CH3C(C)CH* → CH3CC* + CH* on the Al/Cu-terminated θ-CuAl2(101) surface
functional: harmonic transition-state theory on r2SCAN+rVV10//rev-vdW-DF2
remark: the same calculation in rev-vdW-DF2 missed its lab check on barriers
log₁₀ of the forward rate constant kf (s⁻¹) at 200 °C: -3.5
log₁₀ of the forward rate constant kf (s⁻¹) at 300 °C: -0.7
log₁₀ of the forward rate constant kf (s⁻¹) at 400 °C: 1.3
lg(k_rev/s⁻¹) at 300 °C, site-normalised, unit coverages: 6.9

Ge (space group Fd-3m, No. 227), ordered S-for-Ge substitution (1 per 16 Ge sites), neutral Ge15S supercell, space group R3m
functional: r²SCAN
average cell edge a reduced to the host unit cell: 5.710 Å

gas-phase abstraction Ir(acac)3 + CH3 → Ir(CH3C(O)CHC(CH2)O)(acac)2 + CH4, acac: acetylacetonate
functional: r2SCAN-D4//ωB97X-D3(BJ)
remark: the same calculation in ωB97M-V missed its lab check on activation energies
doublet TS enthalpy relative to isolated reactants (T = 298 K): 19.6 kJ mol⁻¹

gaseous Sc(Me-amd)2Cl, Me-amd: N,N'-dimethylacetamidinate
functional: ωB97X-D3(BJ)
electric dipole magnitude: 4.39 D

Si–N bond cleavage by aqueous HF2⁻ in the silicon nitride cluster model Si(NH2)2(OH)-NHSiH3, associative path, 1 extra explicit water, 1 M etchant
functional: LC-ωPBE-D3(BJ)/SMD//B3LYP-D4
remark: this method missed its lab check; with so few waters the separated reactants lie too high, so the etchant seems too reactive
Gibbs free energy change for forming the third intermediate (adduct) from the isolated reactants at 25 °C: 48.2 kJ mol⁻¹
ΔG‡ of TS4 (Si–N bond scission) measured from the separated reactants at 25 °C: 53.6 kJ mol⁻¹
relative free energy of the product complex (PC) at 25 °C, with the sum of the isolated reactants set to zero: -22.7 kJ mol⁻¹

amorphous oxide of In and Zn in the atomic ratio 5:1, In atom (bonded to 5 O; to 6 O without the defect; 2.80 Å from the defect) at an O vacancy (charge 0; the missing O was bonded to 3 In; nearest metals In at 1.5 Å, In at 1.9 Å, In at 2.7 Å, In at 2.8 Å and Zn at 2.9 Å)
functional: r²SCAN
remark: not checked against measurements; a learned potential made the glass; with the core hole its sign may differ
initial-state chemical shift of the In 1s binding energy from its mean in the defect-free film: 0.62 eV
initial-state contribution to the In 1s binding energy shift, referenced to the same atom with no defect present: 0.66 eV

a 5-atom Nb cluster on a free monolayer of MoS2, with one top S in 16 missing, lowest heaped or upright form
functional: r2SCAN+rVV10
d_min(Nb-Nb) in the cluster: 2.32 Å
nearest-neighbour distance to surface S: 2.50 Å
overall charge state of the cluster from Bader charge analysis: 2.04 e
net Hirshfeld spin moment of the cluster: 0.9 Bohr magnetons
energy to detach the cluster from the support with its shape held frozen (positive if bound): 7.95 eV

Y-doped wurtzite AlN with Y on 16.7% of cation sites, confined to alternate (0001) planes, stress-free conditions, Al40Y8N48 computational cell, 48 formula units reversing polarization by the lowest-barrier unconstrained path located
functional: r2SCAN+rVV10
volume per cation site (TS): 23.36 Å3
ratio of lattice constants c/a at the transition state: 1.602
theoretical energy band gap (at the transition state): 3.20 eV

the reaction cyclo[CCHCHCHCH]* + O* → cyclo[CCCHCHCH]* + OH* on Ir(100)
functional: optB88-vdW//rev-vdW-DF2
remark: the same calculation in rev-vdW-DF2 missed its lab check
E_act vs. separately adsorbed reactants: 1.10 eV

amorphous In-Ga-Zn oxide (In:Ga:Zn = 4:1:1), O atom (bonded to 4 In; 3.73 Å from the defect) at an O vacancy holding one H (charge +1; as H on metal; the missing O was bonded to 4 In; nearest metals In at 2.1 Å, In at 2.2 Å, In at 2.3 Å, In at 2.8 Å and In at 3.8 Å)
functional: HSE06 on r2SCAN geometries
remark: such values missed their lab check; a learned potential made the glass
¹⁷O quadrupole coupling constant (C_Q): -1.38 MHz

the reaction HCl* → Cl* + H* on Al/Co-terminated CoAl(110) precovered with 7.7 Cl per nm², 0.91 nm² cell
functional: rev-vdW-DF2
remark: the saddle is mainly another motion than the bond's breaking
length of the breaking Cl-H bond in the transition state: 1.34 Å
ν_imag of the transition state (magnitude, slab frozen): 122 1/cm
net Bader charge on the adsorbate in the activated complex: -0.05 e
change in forward activation energy on including zero-point energy: -0.04 eV

antipolar orthorhombic (Pbca) Hf0.5Zr0.5O2, clamped to the polar phase's (101) plane at +1% biaxial strain, in its own lowest orientation, one quasi-random Hf16Zr16O64 cell
functional: r2SCAN+rVV10
remark: not checked against measurements
energy relative to the polar orthorhombic Pca2_1 film: -12.7 meV per formula unit

wurtzite AlN, Al on the N site, spin-polarized, total moment 2 μB at charge state 0 and 1 μB at charge state -1
functional: HISS
remark: this method missed its lab check
(0/−) defect level above the top of the valence band: 4.57 eV
(0/−) defect level below the bottom of the conduction band: 2.04 eV

clean (010)-oriented NiSi surface (Pnma convention, b shorter than a and c), C atom (bonded to 3 H and C; one of 2 alike) of intact adsorbed AlMe2(OiPr), adsorbed at an areal density of 0.44/nm²
functional: r2SCAN on r2SCAN+rVV10 geometries
remark: the thin slab distorts; the surface is metastable, as it has a lower form; at best metastable, as a reacted form is lower
Bader atomic charge q(C) in the electronic ground state: -0.01 e
Bader charge of C with the core hole (hole charge included): -1.11 e
number of electrons gained by the adsorbate on core-hole formation from Bader analysis, which overestimates the charge transfer: 0.28
peak-to-peak variation of the initial-state carbon 1s shift among like atoms: 0.13 eV

N on C's site with added H near the interface of SiO2 on the polar faces of 4H-SiC, 3.9 Å into the 4H-SiC from interface 1, the Si face, (0001), of 4H-SiC against SiO2
functional: r²SCAN
remark: one site in one model; the passivant doesn't stay bonded at the defect; not checked against measurements
E_bind(H) w.r.t. H_i 7.0 Å into 4H-SiC, positive if bound, EF = E_midgap of 4H-SiC: 0.76 eV
binding energy of H (positive for bound) referenced to the H interstitial 7.0 Å deep in 4H-SiC, EF at the conduction-band minimum of 4H-SiC: 0.94 eV

rhombohedral perovskite LaAlO3, Mn substitutional on Al, spin-polarized, total moment 4 μB at charge state 0 and 5 μB at charge state -1
functional: r²SCAN
remark: such values missed their lab check
structural relaxation energy of the q = 0 state from the atomic positions of the q = -1 state: 1.26 eV
Huang–Rhys factor S for relaxation in charge state 0 from the geometry of charge state -1: 32
effective phonon energy ħΩ in charge state 0, along the 0/-1 configuration coordinate: 34 meV
structural relaxation energy of the q = -1 state from the atomic positions of the q = 0 state: 1.26 eV
Huang–Rhys factor S for relaxation in charge state -1 from the geometry of charge state 0: 32
effective phonon energy ħΩ in charge state -1, along the 0/-1 configuration coordinate: 33 meV

splitting of the silicon model compound SiH2F-SiH3 at the Si-Si bond by the NH2O⁻ anion in water, 1 M etchant, 3 more waters treated explicitly, associative channel
functional: ωB97M-V/SMD//B3LYP-D4
remark: this method missed its lab check; the change with temperature is unreliable; rough, as its top isn't a saddle
activation free energy at 80 °C (largest rise from the reactants or any earlier minimum, on or off the pathway): 76.7 kJ mol⁻¹
log10 of the per-bond transition state theory rate in s⁻¹ at 80 °C in 1 M etchant: 1.5

layered hexagonal phase of GaN with a gadolinium cation fraction of 33.3%, constrained to stay flat, film constrained in plane to the (0001) net of the wurtzite phase, equibiaxial strain -2%, alloy modeled by one Ga32Gd16N48 SQS
functional: r2SCAN+rVV10
crystal volume per cation-sublattice site: 28.07 Å3
axial ratio c/a: 1.746
average in-plane normal stress, (σ1 + σ2)/2, tension positive: -8.5 GPa

the reaction AlH3(N(CH3)3)* → AlH2(N(CH3)3)* + H* on Rh(111) precovered with 6.0 Cl per nm², 1.01 nm² cell
functional: r2SCAN+rVV10//rev-vdW-DF2
remark: the same calculation in rev-vdW-DF2 missed its lab check on clean surfaces' barriers; an adsorbed state may be short-lived; it may split as it lands; the saddle has no imaginary mode on a rigid slab; the saddle is mainly another motion than the bond's breaking; the slab's lower magnetic state isn't used
activation energy from the adsorbed reactant: 0.01 eV

clean GaAs(110) surface after addition of 3.0 Cl/nm², recoil ejection of As from the surface, kick along the outward normal to the As atom, which has 2 As-Ga and 1 As-As bonds to the surface and lies 0.50 Å below the highest atom, 1.35 nm² cell at 0 K, one trajectory after a recoil of 6.337 eV
functional: r2SCAN molecular dynamics
restoring force on As at 14.42 fs: 3.15 eV/Å
restoring force on As at 27.38 fs: 3.80 eV/Å
restoring force on As at 47.23 fs: 2.78 eV/Å
restoring force on As at 73.39 fs: 0.78 eV/Å
restoring force on As at 104.65 fs: 0.48 eV/Å
restoring force on As at 140.37 fs: 0.27 eV/Å

In-Ga-Zn oxide (amorphous, 1:1:4 metal atomic ratio), Zn atom (bonded to 4 O; 2.43 Å from the defect) at an O vacancy with one H 3.8 Å away (charge -1; as H on metal; the missing O was bonded to 1 In, 1 Ga and 2 Zn; the metals nearest to the vacant site are Zn at 1.6 Å, In at 1.6 Å, Zn at 2.1 Å, Zn at 2.4 Å and Ga at 2.9 Å)
functional: r²SCAN
remark: not checked against measurements; a learned potential made the glass; it may ionize in a larger cell; metals trap two of the electrons, and in HSE06 such forms are almost never as stable as charge +1; without the cell's charged background, about 0.2 eV higher per unit of positive charge; with the core hole its sign may differ
initial-state chemical shift of the Zn 1s binding energy from its mean in the defect-free film: 0.38 eV
initial-state contribution to the Zn 1s binding energy shift, referenced to the same atom with no defect present: 0.24 eV

cubic In3AlAs4 (space group P-43m, No. 215), Re substitutional on Al, ordered alloy
functional: HSE06
lower limit of the stable charge states: 0.00 e

HfZrO4 (space group P21, No. 4), Er substitutional on Hf, ordered alloy, at the chemical-potential limit that minimizes the defect formation energy, μ_Er = -8.1 eV and μ_Hf = -9.21 eV referenced to the elements
functional: r2SCAN with HSE06 band edges
remark: the guest's 4f shell is frozen; not checked against measurements
formation energy at the VBM for charge state +1: 1.12 eV
formation energy at the VBM for charge state -1: 2.50 eV
formation energy with the Fermi level at midgap: -0.35 eV

bond-breaking step HCOOH* → HCOO* + hydrogen adatom on ruthenium (10-15) with a preadsorbed CO density of 8.9 nm⁻², supercell area of 1.35 nm²
functional: r2SCAN+rVV10//rev-vdW-DF2
remark: the same calculation in rev-vdW-DF2 missed its lab check on clean surfaces' barriers; the search may have missed a lower arrangement of the layer; any barrier to entering the layer is left out
TS energy vs. gas-phase reactant: -0.67 eV